1. H interstitial in amorphous In-Zn-O (In:Zn = 2:1), averaged across sites: DD-PBE0 (remark: a learned potential made the glass; not checked against measurements; leaves out levels buried in the valence band, so may be too shallow; some of its traps are shallow in r2SCAN, and may ionise in a larger cell) filled Kohn-Sham defect level relative to the conduction band minimum (charge -1, as a hydroxyl beside two trapped electrons) -1.08 eV
2. alpha-quartz SiO2 (P3221), P on Si's site, in its lowest form at each charge: DD-r²SCAN (remark: not checked against measurements) ε(+1/-1) − Ev 7.86 eV, rate of change with pressure of ET − EV for the (+1/-1) level 62 meV/GPa, d(EC − ET)/dp, +1/-1 level 67 meV/GPa
3. Al-terminated RuAl(100) with one Ru atom 1.3 Å below the surface replaced by Ir: rev-vdW-DF2 Ir z-coordinate relative to the top atoms of the clean slab (positive towards vacuum) -1.27 Å, displacement Δr of Ir from its nominal lattice site 0.02 Å, shortest d(Ir–Al) 2.50 Å, shortest d(Ir–Ru) 2.97 Å, Bader effective charge of Ir -2.79 e, Δr_max (host atoms) 0.04 Å
4. Ru(0001) slab with H adatoms in threefold fcc sites at full monolayer coverage, C atom (in C2H2F3O2; bonded to 3 F and C) of reacted CF3COOH (turned into C2H2F3O2 (with H from the slab, on Ru)), adsorbed at a surface density of 0.99 × 10¹⁴ per cm²: r²SCAN ΔSCF on r²SCAN+rVV10 geometries (remark: not checked against measurements; other products may be lower) C 1s binding energy shift with respect to C bound to 3 F and another C in gaseous CF₃COOH (adsorbate-free surface's work function added) -2.15 eV, initial-state component of the C 1s binding-energy shift with respect to C bonded to 3 F and another C in the free CF₃COOH molecule (vacuum-referenced by adding the adsorbate-free surface's work function) -0.31 eV, final-state relaxation component of the C 1s chemical shift referenced to C bonded to 3 F and C in the free CF₃COOH molecule after adding the work function of the surface without the adsorbate -1.84 eV
5. the gas-phase dissociative ionization e⁻ + HfMeF2 → HfF2 + CH3⁺ + 2 e⁻: B2GP-PLYP-D3(BJ)//ωB97X-D3(BJ) (remark: not checked against measurements; the spin-orbit correction may lower a closed shell slightly too much) thermochemical threshold Eth(0 K) 12.75 eV
6. elementary step CHOH* + * → HCO* + H* on Mo(111): harmonic transition-state theory on optB88-vdW//rev-vdW-DF2 (remark: the same calculation in rev-vdW-DF2 missed its lab check on barriers) log10 k_fwd (s⁻¹) at 200 °C 10.5, log10 k_fwd (s⁻¹) at 300 °C 11.0, log10 k_fwd (s⁻¹) at 400 °C 11.3, log10(k_rev/s⁻¹) at 300 °C, per site at unit coverages 1.9
7. TiO₂ (rutile, P4₂/mnm, clean (110) surface), etch step *OH + *OH → *O + H2O(g) (H2O forming from OH and a neighbouring OH; once the site has reacted with 2 HBr), surface unit cell of 1.15 nm²: r²SCAN+rVV10 (remark: not checked against measurements; a better way to the gas may need less; sensitive to the slab's thickness; the initial surface may have a lower form) overall barrier height with desorption, max(Ej − Ei) for state j after state i 2.30 eV
8. gas-phase ion-pair dissociation e⁻ + PH₂ → PH⁺ + H⁻ + e⁻: r²SCAN-D4//ωB97X-D3(BJ) (remark: not checked against measurements) thermochemical threshold Eth(0 K) 12.96 eV
9. ytterbium-doped GaN, hexagonal BN-like polymorph with planarity enforced, 25% cation-site doping, cell and ions relaxed to zero stress, single Ga₃₆Yb₁₂N₄₈ SQS cell: r²SCAN+rVV10 mean Ga charge state from Bader partitioning, positive for electron loss 1.66 e, mean Yb charge state from Bader partitioning, positive for electron loss 1.94 e, mean N charge state from Bader partitioning, positive for electron loss -1.73 e
10. amorphous InGaZnO₄ with a low mass density of 4.75 g cm⁻³, Zn atom (neighbours O at 1.81, 1.91 and 2.06 Å; nearest metal In at 2.82 Å; 4.38 Å from the defect) at an O vacancy holding one H (charge 0; as H on metal; the missing O was bonded to 2 In, 1 Ga and 1 Zn; nearest metals Zn at 2.0 Å, Ga at 2.2 Å, In at 2.6 Å, In at 2.9 Å and Ga at 3.2 Å): r2SCAN (remark: not checked against measurements; a learned potential made the glass; the isotropic part lacks core polarization; this form is never the stable one in HSE06) Fermi contact term a_iso for ⁶⁷Zn 14.3 MHz, ⁶⁷Zn hyperfine coupling Axx (smallest-magnitude principal value) 13.7 MHz, intermediate-magnitude principal value of the ⁶⁷Zn hyperfine tensor 14.1 MHz, largest-magnitude principal value of the ⁶⁷Zn hyperfine tensor 15.1 MHz
11. Pbcn-phase Hf₀.₅Zr₀.₅O₂ with Al and Ta substituting 12.5% and 12.5% of the cations, respectively, cell and ions relaxed to zero stress, single Hf₁₂Zr₁₂Al₄Ta₄O₆₄ SQS cell: r2SCAN (remark: not checked against measurements) energy difference from the polar Pca2_1 phase, E − E(Pca2_1) -19.1 meV per formula unit
12. CH₃NC(CH₃)NCH₂ on Ir(111): detailed balance with unit sticking on rev-vdW-DF2 (remark: this method missed its lab check on binding energies) log₁₀ of the desorption rate coefficient in s⁻¹ at 200 °C -14.9, log₁₀ of the desorption rate coefficient in s⁻¹ at 300 °C -9.0, log₁₀ of the desorption rate coefficient in s⁻¹ at 400 °C -4.8